Computed values

Calculations on Mn3Ni7Ge2 (space group I4/mmm) with r²SCAN yield a volume per atom of 11.8 Å³ per atom.
Calculations on MgGa10O16 (space group R3m, #160) with HSE yield a theoretical SOC-corrected band gap of 4.11 eV.
Calculations on AgMg2AlTe4 (space group I-4, #82) with HSE yield a theoretical smallest direct band-gap energy E_g,dir of 2.47 eV, a theoretical SOC-corrected band gap of 2.23 eV, a ρ of 4.46 g/cm³ and a signed distance to the hull of all other phases (positive above) of 11 meV/atom.
Calculations on ZnAlAsS (space group Pmn2_1, #31) with HSE yield a smallest HSE06 direct gap between the first and second conduction bands near the band edge (up to 5 eV) of 0.00 eV.
With HSE, we obtain for CdBr (space group R-3m, #166) a ΔE_f of -0.72 eV per atom.
With r2SCANh, we obtain for ZnIn2SnO6 (space group Ibca, #73) an electronic contribution to the dielectric constant of 3.98, a frequency of the lowest-lying optic mode at the zone centre of 100 1/cm and a frequency of the highest optical mode at the Γ point (LO–TO splitting included) of 685 1/cm.
With r2SCAN+rVV10, we obtain for rhombohedral K2Sn2O3 a ρ of 4.16 g/cm³, a signed distance to the hull of all other phases (positive above) of 8 meV/atom and an E_coh of 4.10 eV per atom. As measured, it has a density of 3.98 g/cm³ (rhombohedral).
With DD-RSH-CAM with spin-orbit coupling, we obtain for Ca2Hf7O16 (space group R-3, #148) a theoretical minimum direct energy gap less the fundamental gap with the dielectric-dependent range-separated hybrid DD-RSH-CAM of 0.03 eV.